Task: estimate the constrained RPA (on r2SCAN's bands without spin) result for K₂NbCl₄F₂ (C2/m, monoclinic).
Answer: ratio of the intersite electron-transfer energy cost to the hopping-induced orbital broadening 9.69, cRPA U/W ratio of the frontier d bands 9.31 and Hubbard parameter U of the frontier d bands in the constrained random-phase approximation 4.1 eV

Q: What does constrained RPA (on r2SCAN's bands without spin) give for MgV2O5 (Cmcm)?
A: The ratio of the intersite electron-transfer energy cost to the hopping-induced orbital broadening is 3.58, the cRPA U/W ratio of the frontier d bands is 3.30 and the Hubbard parameter U of the frontier d bands in the constrained random-phase approximation is 3.5 eV.

Q: What does constrained RPA (on PBEsol's bands without spin) give for eriochalcite (CuCl₂·2H₂O)?
A: The ratio of the intersite electron-transfer energy cost to the hopping-induced orbital broadening is 8.35, the cRPA U/W ratio of the frontier d bands is 8.17 and the Hubbard parameter U of the frontier d bands in the constrained random-phase approximation is 2.7 eV.